When MnTi$_{2}$S$_{6}$ (P$\bar{3}$m1) is calculated with r2SCAN+rVV10, the effective mass of conduction electrons within the a–b plane is 0.53 m0 and the electron m* (∥ c) is 5.5 m0.